HSE06 on r2SCAN geometries run on amorphous InGaZnO_x (In/Ga/Zn molar ratio 3/1/1), O atom (bonded to 2 In and 1 Ga; 3.80 Å from the defect) at interstitial H (charge +1; as a hydroxyl; nearest metals In at 2.4 Å, In at 2.5 Å, In at 2.6 Å, Ga at 3.1 Å and In at 3.1 Å) (remark: such values missed their lab check; a learned potential made the glass; the sign means little, as η is near 1) finished: NQCC C_Q for ¹⁷O = 3.68 MHz
HSE06-D3(BJ)//r2SCAN+rVV10 run on Cu₂O(100) slab with 5.6 bridge-bonded OH per nm² (native Cu oxide model), reaction O-H* + HfCp(OMe)3 → O-Hf(C5H5)(OMe)2* + MeOH (HfCp(OMe)3 = (cyclopentadienyl)trimethoxohafnium), 1.43 nm² supercell (remark: r2SCAN+rVV10 missed its lab check on barriers) finished: activation barrier from the adsorbed state = 0.20 eV, energy of the transition state with respect to the separated reactants = -1.11 eV